First-principles data

With r²SCAN, we obtain for P substituting for Ge in SiGe (P3m1) (1 in 18) a lattice constant a of 3.908 Å, a lattice constant c of 6.391 Å, a mean distance from the doped site to its 4 nearest neighbours of 2.351 Å and a change in volume per atom of -0.794 %. Calculations on the (100) surface of TlBiSSe (C2/m) (7.5 Å film) with GGA-PBE yield an ionization potential of 4.4 eV.